Computed values

compound & space group & system & theory & surface energy [J m-2] \\
\hline
Au3Cd2 & C2/m & (001) surface plane, 14.2 Å thin film & PET-OMat-S (machine-learned potential) & 0.66 \\